{"formula": "an isolated pair of neutral Sn atoms", "case": "lowest electronic state found, classical scattering by the repulsive part of the potential, by centre-of-mass energy", "xc": "scalar-relativistic PBE0", "remark": "not checked against measurements", "transport cross section at 100 eV [Å²]": 5.43, "transport cross section at 300 eV [Å²]": 3.59, "transport cross section at 1000 eV [Å²]": 2.05, "transport cross section at 3000 eV [Å²]": 1.11}
{"formula": "K–In pair (neutral atoms, isolated)", "case": "lowest electronic state found, classical scattering by the repulsive part of the potential, by centre-of-mass energy", "xc": "scalar-relativistic Hartree-Fock", "remark": "not checked against measurements", "transport cross section at 100 eV [Å²]": 4.61, "transport cross section at 300 eV [Å²]": 2.66, "transport cross section at 1000 eV [Å²]": 1.39, "transport cross section at 3000 eV [Å²]": 0.686}
{"formula": "an isolated pair of neutral Ge and Pt atoms", "case": "lowest electronic state found, classical scattering by the repulsive part of the potential, by centre-of-mass energy", "xc": "scalar-relativistic Hartree-Fock", "remark": "not checked against measurements", "transport cross section at 100 eV [Å²]": 4.71, "transport cross section at 300 eV [Å²]": 3.08, "transport cross section at 1000 eV [Å²]": 1.73, "transport cross section at 3000 eV [Å²]": 0.969}
{"formula": "P–As pair (neutral atoms, isolated)", "case": "lowest electronic state found, classical scattering by the repulsive part of the potential, by centre-of-mass energy", "xc": "scalar-relativistic PBE0", "remark": "not checked against measurements", "transport cross section at 100 eV [Å²]": 3.42, "transport cross section at 300 eV [Å²]": 1.97, "transport cross section at 1000 eV [Å²]": 1.00, "transport cross section at 3000 eV [Å²]": 0.467}
{"formula": "an isolated pair of neutral Fe and Os atoms", "case": "lowest electronic state found, classical scattering by the repulsive part of the potential, by centre-of-mass energy", "xc": "scalar-relativistic LDA", "remark": "not checked against measurements", "transport cross section at 100 eV [Å²]": 3.87, "transport cross section at 300 eV [Å²]": 2.62, "transport cross section at 1000 eV [Å²]": 1.55, "transport cross section at 3000 eV [Å²]": 0.867}
{"formula": "Cs–Os pair (neutral atoms, isolated)", "case": "lowest electronic state found, classical scattering by the repulsive part of the potential, by centre-of-mass energy", "xc": "scalar-relativistic LDA", "remark": "not checked against measurements", "transport cross section at 100 eV [Å²]": 5.66, "transport cross section at 300 eV [Å²]": 3.78, "transport cross section at 1000 eV [Å²]": 2.21, "transport cross section at 3000 eV [Å²]": 1.24}
{"formula": "Ru–W pair (neutral atoms, isolated)", "case": "lowest electronic state found, classical scattering by the repulsive part of the potential, by centre-of-mass energy", "xc": "scalar-relativistic ωB97M-V", "remark": "not checked against measurements", "transport cross section at 100 eV [Å²]": 4.67, "transport cross section at 300 eV [Å²]": 3.21, "transport cross section at 1000 eV [Å²]": 1.93, "transport cross section at 3000 eV [Å²]": 1.09}
{"formula": "Ca–V pair (neutral atoms, isolated)", "case": "lowest electronic state found, classical scattering by the repulsive part of the potential, by centre-of-mass energy", "xc": "scalar-relativistic ωB97M-V", "remark": "not checked against measurements", "transport cross section at 100 eV [Å²]": 3.25, "transport cross section at 300 eV [Å²]": 1.88, "transport cross section at 1000 eV [Å²]": 0.966, "transport cross section at 3000 eV [Å²]": 0.450}
{"formula": "Cu–La pair (neutral atoms, isolated)", "case": "lowest electronic state found, classical scattering by the repulsive part of the potential, by centre-of-mass energy", "xc": "scalar-relativistic LDA", "remark": "not checked against measurements", "transport cross section at 100 eV [Å²]": 4.21, "transport cross section at 300 eV [Å²]": 2.74, "transport cross section at 1000 eV [Å²]": 1.58, "transport cross section at 3000 eV [Å²]": 0.843}
{"formula": "He–Pd pair (neutral atoms, isolated)", "case": "lowest electronic state found, classical scattering by the repulsive part of the potential, by centre-of-mass energy", "xc": "scalar-relativistic Hartree-Fock", "remark": "not checked against measurements", "transport cross section at 100 eV [Å²]": 1.51, "transport cross section at 300 eV [Å²]": 0.789, "transport cross section at 1000 eV [Å²]": 0.336, "transport cross section at 3000 eV [Å²]": 0.121}
{"formula": "an isolated pair of neutral Ti and Bi atoms", "case": "lowest electronic state found, classical scattering by the repulsive part of the potential, by centre-of-mass energy", "xc": "scalar-relativistic r2SCAN", "remark": "not checked against measurements", "transport cross section at 100 eV [Å²]": 5.07, "transport cross section at 300 eV [Å²]": 3.10, "transport cross section at 1000 eV [Å²]": 1.65, "transport cross section at 3000 eV [Å²]": 0.877}
{"formula": "Tc–Te pair (neutral atoms, isolated)", "case": "lowest electronic state found, classical scattering by the repulsive part of the potential, by centre-of-mass energy", "xc": "scalar-relativistic r2SCAN", "remark": "not checked against measurements", "transport cross section at 100 eV [Å²]": 5.47, "transport cross section at 300 eV [Å²]": 3.49, "transport cross section at 1000 eV [Å²]": 1.92, "transport cross section at 3000 eV [Å²]": 1.05}
{"formula": "N–Na pair (neutral atoms, isolated)", "case": "lowest electronic state found, classical scattering by the repulsive part of the potential, by centre-of-mass energy", "xc": "scalar-relativistic CCSD(T)", "remark": "not checked against measurements", "transport cross section at 100 eV [Å²]": 1.61, "transport cross section at 300 eV [Å²]": 0.829, "transport cross section at 1000 eV [Å²]": 0.350, "transport cross section at 3000 eV [Å²]": 0.123}
{"formula": "an isolated pair of neutral Na and Ar atoms", "case": "lowest electronic state found, classical scattering by the repulsive part of the potential, by centre-of-mass energy", "xc": "scalar-relativistic CCSD(T)", "remark": "not checked against measurements", "transport cross section at 100 eV [Å²]": 2.86, "transport cross section at 300 eV [Å²]": 1.45, "transport cross section at 1000 eV [Å²]": 0.670, "transport cross section at 3000 eV [Å²]": 0.268}
{"formula": "an isolated pair of neutral Cl and Ca atoms", "case": "lowest electronic state found, classical scattering by the repulsive part of the potential, by centre-of-mass energy", "xc": "scalar-relativistic CCSD(T)", "remark": "not checked against measurements", "transport cross section at 100 eV [Å²]": 3.54, "transport cross section at 300 eV [Å²]": 2.02}
{"formula": "Te–La pair (neutral atoms, isolated)", "case": "lowest electronic state found, classical scattering by the repulsive part of the potential, by centre-of-mass energy", "xc": "scalar-relativistic CCSD(T)", "remark": "not checked against measurements; less sure, as one determinant describes the pair poorly", "transport cross section at 100 eV [Å²]": 6.51, "transport cross section at 300 eV [Å²]": 3.99, "transport cross section at 1000 eV [Å²]": 2.17, "transport cross section at 3000 eV [Å²]": 1.15}
{"formula": "an isolated pair of neutral I and Tl atoms", "case": "lowest electronic state found, classical scattering by the repulsive part of the potential, by centre-of-mass energy", "xc": "scalar-relativistic Hartree-Fock", "remark": "not checked against measurements", "transport cross section at 100 eV [Å²]": 6.18, "transport cross section at 300 eV [Å²]": 4.05, "transport cross section at 1000 eV [Å²]": 2.36, "transport cross section at 3000 eV [Å²]": 1.31}
{"formula": "Sc–Au pair (neutral atoms, isolated)", "case": "lowest electronic state found, classical scattering by the repulsive part of the potential, by centre-of-mass energy", "xc": "scalar-relativistic CCSD(T)", "remark": "not checked against measurements", "transport cross section at 100 eV [Å²]": 4.38}
{"formula": "Fe–Ga pair (neutral atoms, isolated)", "case": "lowest electronic state found, classical scattering by the repulsive part of the potential, by centre-of-mass energy", "xc": "scalar-relativistic MP2", "remark": "not checked against measurements; less sure, as one determinant describes the pair poorly; far from CCSD(T), as second order isn't enough", "transport cross section at 100 eV [Å²]": 3.51, "transport cross section at 300 eV [Å²]": 2.19}
{"formula": "He–Ti pair (neutral atoms, isolated)", "case": "lowest electronic state found, classical scattering by the repulsive part of the potential, by centre-of-mass energy", "xc": "scalar-relativistic Hartree-Fock", "remark": "not checked against measurements", "transport cross section at 100 eV [Å²]": 1.27, "transport cross section at 300 eV [Å²]": 0.579, "transport cross section at 1000 eV [Å²]": 0.216, "transport cross section at 3000 eV [Å²]": 0.0675}
{"formula": "Sc–Co pair (neutral atoms, isolated)", "case": "lowest electronic state found, classical scattering by the repulsive part of the potential, by centre-of-mass energy", "xc": "scalar-relativistic CCSD(T)", "remark": "not checked against measurements", "transport cross section at 100 eV [Å²]": 2.87, "transport cross section at 300 eV [Å²]": 1.79, "transport cross section at 1000 eV [Å²]": 0.992, "transport cross section at 3000 eV [Å²]": 0.497}
{"formula": "O–Xe pair (neutral atoms, isolated)", "case": "lowest electronic state found, classical scattering by the repulsive part of the potential, by centre-of-mass energy", "xc": "scalar-relativistic ωB97M-V", "remark": "not checked against measurements", "transport cross section at 100 eV [Å²]": 3.19, "transport cross section at 300 eV [Å²]": 1.93, "transport cross section at 1000 eV [Å²]": 0.931, "transport cross section at 3000 eV [Å²]": 0.425}
{"formula": "Se–Au pair (neutral atoms, isolated)", "case": "lowest electronic state found, classical scattering by the repulsive part of the potential, by centre-of-mass energy", "xc": "scalar-relativistic ωB97M-V", "remark": "not checked against measurements", "transport cross section at 100 eV [Å²]": 4.85, "transport cross section at 300 eV [Å²]": 3.21, "transport cross section at 1000 eV [Å²]": 1.83, "transport cross section at 3000 eV [Å²]": 1.01}
{"formula": "Ti–La pair (neutral atoms, isolated)", "case": "lowest electronic state found, classical scattering by the repulsive part of the potential, by centre-of-mass energy", "xc": "scalar-relativistic CCSD(T)", "remark": "not checked against measurements; less sure, as one determinant describes the pair poorly", "transport cross section at 100 eV [Å²]": 4.56, "transport cross section at 300 eV [Å²]": 2.82, "transport cross section at 1000 eV [Å²]": 1.47, "transport cross section at 3000 eV [Å²]": 0.765}